Computed values

compound; case; method; remark; ground-state Bader charge of W [e]; Bader charge of W with the core hole (hole charge included) [e]; difference between the highest and lowest initial-state W 4f7/2 shifts of like atoms [eV]
bare (110)-oriented tungsten surface; "surface W atom (bonded to 10 W, and to Mo and Cl of the adsorbate; level with the adsorbate-free surface's top heavy atom; one of 2 alike) beside the adsorbed product of the step MoCl3* → MoCl2* + Cl* (earlier: MoCl5 dissociates at its bond to Cl, then the fragment gives Cl to the face), coverage 0.88 per nm²"; r2SCAN on r2SCAN+rVV10 geometries; "one Cl had left the Mo atom beforehand, which the equation doesn't show; the product may have lower forms"; 0.19; -0.41; 0.15